Q: What does HSE06-D3(BJ)//r²SCAN+rVV10 give for a neutral Bi atom on Si's site in Si(001)-(2×1):H at an in-plane strain of −1.5% (slab model with a 2.29 nm² lateral cell) (remark: r2SCAN+rVV10 missed its lab check; its electronic state is in doubt)?
A: The ΔE_seg (ninth layer to top layer, H of that site removed as ½ H2), negative if favourable is -1.76 eV.